{"compound": "CdSr2BaTe4", "space_group": "P2/m", "method": "PBEsol+D3(BJ)", "remark": "doubtful: it includes the strain energy of another functional's geometry", "heat of formation [eV per atom]": -1.26}
{"compound": "AgTl3As2Se2", "space_group": "P-4m2", "method": "PBEsol", "heat of formation [eV per atom]": 0.01}
{"compound": "Hf3ZrGe4Sb4", "space_group": "I4mm", "method": "r2SCAN+SOC", "heat of formation [eV per atom]": -0.55}
{"compound": "MgHfIrIn", "space_group": "F-43m", "method": "SCAN", "heat of formation [eV per atom]": -0.52}
{"compound": "Sc3BC3", "space_group": "P4/mmm", "method": "r²SCAN", "heat of formation [eV per atom]": -0.74}
{"compound": "BaTl2Te4", "space_group": "Cccm", "method": "PET-OMat-S (machine-learned potential)", "heat of formation [eV per atom]": -0.58}
{"compound": "Pd3TaTi4", "space_group": "P4/mmm", "method": "r2SCAN+SOC", "heat of formation [eV per atom]": -0.40}
{"compound": "TiMoVCrC2", "space_group": "P4mm", "method": "LAK", "heat of formation [eV per atom]": -0.30}